Calculated properties

## IrO₂ in P4₂/mnm, No. 136, Ga_Ir, 1 in 8
LDA results
electronic DOS in a window of about ±0.4 eV centered on the Fermi energy: 0.446 states/eV per atom

## SnSiGe₂ in Pm, No. 6
r2SCAN results
electronic DOS in a window of about ±0.4 eV centered on the Fermi energy: 0.043 states/eV per atom

## theta-Al₂Cu in I4/mcm, No. 140
MS2 results
electronic DOS in a window of about ±0.4 eV centered on the Fermi energy: 0.345 states/eV per atom

## Ga₃AsSb₂ in P3m1, No. 156, Se_Sb (site 2 of 2), 1 in 8
PBEsol results
electronic DOS in a window of about ±0.4 eV centered on the Fermi energy: 0.126 states/eV per atom

## D03-ordered Fe₃Al, Va_Fe⁰ (next to 4 Al and 4 Fe), 32-atom cell
PBE results
electronic DOS in a window of about ±0.4 eV centered on the Fermi energy: 0.947 states/eV per atom
spin polarization near the Fermi level: -32.59 %
net spin magnetization integrated over the cell: 46.19 μ_B
highest spin moment of any atom: 2.429 μ_B

## CoAgSiGe in Pmc2₁, No. 26
PBEsol results
electronic DOS in a window of about ±0.4 eV centered on the Fermi energy: 0.426 states/eV per atom

## Ag₃Pt in Pm3̄m, No. 221
PBE results
electronic DOS in a window of about ±0.4 eV centered on the Fermi energy: 0.319 states/eV per atom
orientationally averaged unscreened plasma frequency: 6.830 eV
direction-averaged ρλ: 10.42 10⁻¹⁶ Ω m²
mixing energy relative to Pt and Ag in the Fm3̄m structure: 8.580 meV/atom

## Re₂WMoO₁₂ in P4mm, No. 99
r2SCAN results
electronic DOS in a window of about ±0.4 eV centered on the Fermi energy: 0.155 states/eV per atom

## delta′-NbN
PBE results
electronic DOS in a window of about ±0.4 eV centered on the Fermi energy: 0.207 states/eV per atom

## Ta₃Nb₅N₈ in Pm, No. 6, substitutional vanadium impurity at the niobium site (site 1 of 5), 1 in 10
PBEsol results
electronic DOS in a window of about ±0.4 eV centered on the Fermi energy: 0.208 states/eV per atom

## NbTaSi2 in Pmm2
LAK results
electronic DOS in a window of about ±0.4 eV centered on the Fermi energy: 0.398 states/eV per atom

## Ru₃RhCo₂Al₆ in P2/m, No. 10
r2SCAN results
electronic DOS in a window of about ±0.4 eV centered on the Fermi energy: 0.436 states/eV per atom

## LiRh2Si2 in P4/mbm, neutral Si vacancy, 30-atom cell
PBEsol results
electronic DOS in a window of about ±0.4 eV centered on the Fermi energy: 0.259 states/eV per atom

## Al3S4 in Fd-3m, neutral S vacancy, 56-atom cell
r2SCAN results
electronic DOS in a window of about ±0.4 eV centered on the Fermi energy: 0.177 states/eV per atom

## CuBi₂ in I4/mcm, No. 140, Ni_Cu, 1 in 8
PBE results
electronic DOS in a window of about ±0.4 eV centered on the Fermi energy: 0.510 states/eV per atom

## AgCuAu₃Sn₃ in Pm, No. 6, Cd_Au (site 3 of 3), 8.33% Cd
PBE results
electronic DOS in a window of about ±0.4 eV centered on the Fermi energy: 0.409 states/eV per atom